Calculated properties

ordered CdS0.75Se0.25 in Pmm2, #25, +0.8% isotropic strain within the (001) plane by PBEsol0 => calculated VBM–CBM gap 2.2 eV
Mn3Cd3O8 in C2/m, #12, +0.75% [010] uniaxial strain by MACE-MPA-0 (machine-learned potential) => V/N 13 Å3/atom